SrRh4B in P6/mmm was studied in r2SCAN, where its unscreened Drude plasma frequency ħω_p equals 3.82 eV, its smallest eigenvalue of the unscreened plasma frequency tensor equals 3.75 eV, its plasmonic figure of merit −ε′/ε″ at 633 nm equals 0.29, its solar absorptance of an opaque sample equals 35 %, its visible light transmittance of a 10 nm film equals 20 % and its width of the hyperbolic frequency range equals 0.00 eV.
Within r2SCAN, Sc2Ir5ZnB2 in P4/mbm is found to have an unscreened Drude plasma frequency ħω_p of 3.07 eV, a smallest eigenvalue of the unscreened plasma frequency tensor of 2.51 eV, a lowest plasmon frequency of 22.58 eV, a solar absorptance of an opaque sample of 50 %, a visible light transmittance of a 10 nm film of 21 % and a width of the hyperbolic frequency range of 0.00 eV.
SrCaBiF2 in I4mm, tetragonal was studied in r2SCAN, where its unscreened Drude plasma frequency ħω_p equals 4.61 eV, its smallest eigenvalue of the unscreened plasma frequency tensor equals 0.06 eV, its lowest plasmon frequency equals 2.61 eV, its width of the transparent window on the high-energy side of the plasmon equals 0.92 eV, its plasmonic figure of merit −ε′/ε″ at 633 nm equals 2.7 and its solar absorptance of an opaque sample equals 42 %.
GdGa2 in P6/mmm, hexagonal was studied in r2SCAN, where its unscreened Drude plasma frequency ħω_p equals 4.08 eV, its lowest plasmon frequency equals 14.04 eV, its plasmonic figure of merit −ε′/ε″ at 633 nm equals 0.00, its solar absorptance of an opaque sample equals 50 %, its visible light transmittance of a 10 nm film equals 33 % and its mean imaginary part of the interband dielectric function from 800 to 2500 nm equals 16.
Within r2SCAN, SrNiZnGe2 in I-4m2, tetragonal is found to have an unscreened Drude plasma frequency ħω_p of 4.92 eV, a smallest eigenvalue of the unscreened plasma frequency tensor of 4.66 eV, a lowest plasmon frequency of 14.48 eV, a solar absorptance of an opaque sample of 48 %, a visible light transmittance of a 10 nm film of 28 % and a width of the hyperbolic frequency range of 0.00 eV.
Within r2SCAN, NbRhPdAu in I-4m2, tetragonal is found to have an unscreened Drude plasma frequency ħω_p of 4.60 eV, a smallest eigenvalue of the unscreened plasma frequency tensor of 4.33 eV, a lowest plasmon frequency of 10.31 eV, a solar absorptance of an opaque sample of 43 %, a visible light transmittance of a 10 nm film of 16 % and a width of the hyperbolic frequency range of 0.00 eV.
Within r2SCAN, SrIn4Sn4 in P4_2/nmc, tetragonal is found to have an unscreened Drude plasma frequency ħω_p of 2.47 eV, a smallest eigenvalue of the unscreened plasma frequency tensor of 2.13 eV, a lowest plasmon frequency of 11.82 eV, a plasmonic figure of merit −ε′/ε″ at 633 nm of 0.75, a solar absorptance of an opaque sample of 25 % and a visible light transmittance of a 10 nm film of 12 %.
Within r2SCAN, PaTcSiH2 in Cmcm, orthorhombic is found to have an unscreened Drude plasma frequency ħω_p of 2.25 eV, a smallest eigenvalue of the unscreened plasma frequency tensor of 1.86 eV, a lowest plasmon frequency of 18.53 eV, a plasmonic figure of merit −ε′/ε″ at 633 nm of 0.01, a solar absorptance of an opaque sample of 42 % and a visible light transmittance of a 10 nm film of 26 %.
Within r2SCAN, Eu3Pt7B2 in R-3m is found to have an unscreened Drude plasma frequency ħω_p of 2.70 eV, a smallest eigenvalue of the unscreened plasma frequency tensor of 2.12 eV, a plasmonic figure of merit −ε′/ε″ at 633 nm of 0.41, a solar absorptance of an opaque sample of 40 %, a visible light transmittance of a 10 nm film of 28 % and a mean imaginary part of the interband dielectric function from 800 to 2500 nm of 45.
Ca2MgRu2 in Immm, orthorhombic was studied in r2SCAN, where its unscreened Drude plasma frequency ħω_p equals 4.81 eV, its smallest eigenvalue of the unscreened plasma frequency tensor equals 2.38 eV, its lowest plasmon frequency equals 9.62 eV, its solar absorptance of an opaque sample equals 46 %, its visible light transmittance of a 10 nm film equals 20 % and its width of the hyperbolic frequency range equals 0.42 eV.
BaAu2AlGe in P4/nmm was studied in r2SCAN, where its unscreened Drude plasma frequency ħω_p equals 4.57 eV, its smallest eigenvalue of the unscreened plasma frequency tensor equals 4.28 eV, its lowest plasmon frequency equals 11.66 eV, its solar absorptance of an opaque sample equals 41 %, its visible light transmittance of a 10 nm film equals 28 % and its width of the hyperbolic frequency range equals 0.00 eV.
Within r2SCAN, TiNb2Ge6 in C222, orthorhombic is found to have an unscreened Drude plasma frequency ħω_p of 3.67 eV, a smallest eigenvalue of the unscreened plasma frequency tensor of 3.50 eV, a lowest plasmon frequency of 19.13 eV, a solar absorptance of an opaque sample of 44 %, a visible light transmittance of a 10 nm film of 13 % and a width of the hyperbolic frequency range of 0.00 eV.